First-principles data

Within LDA, orthorhombic Zr2IClBr4 in Amm2 (remark: doubtful: it includes the strain energy of another functional's geometry) is found to have an excess enthalpy over a mechanical mixture of Cmcm ZrIBr2 and Cmcm ZrClBr2 of 9.732 meV/atom.